Simulation summary

diamond cubic Si in Fd-3m, Au on Si's site next to C on Si's site, charge 0, Cs but nearly C3v symmetry / RPBE at r2SCAN's lattice / average C–Si bond length (3 bonds of the defect C, 64-site supercell, single k-point): 1.949 Å